[r2SCAN+D3(BJ)] TiSnPtS6 (R3, rhombohedral), pressure: 2 GPa: volume = 19.7 Å³/atom
[r2SCAN] ordered Si0.5Ge0.5 (P21, monoclinic), -3% axial strain in the [100] direction: volume = 19.1 Å³/atom